Simulation summary

crystal & system & method & remark & Si-F distance at the transition state (a bond that the reaction forms) [Å] & N-H distance at the transition state (a bond that the reaction forms) [Å] & fluorine–hydrogen separation in the transition state for the bond that breaks [Å] & silicon–nitrogen separation in the transition state for the bond that breaks [Å] & TS imaginary frequency (lower bound) [cm⁻¹] \\
\hline
single-silanol-terminated (101) surface of α-cristobalite SiO$_{2}$ with a hydroxyl density of 4.9 nm⁻² & etch step (*NH)SiF3 + HF(g) → *NH2 + SiF4(g) (HF breaking the last Si-N back bond), 1.63 nm² cell & r2SCAN+rVV10 & the reference surface relaxed to a lower form; the saddle covers only part of the step & 2.28 & 1.19 & 1.26 & 1.78 & 572 \\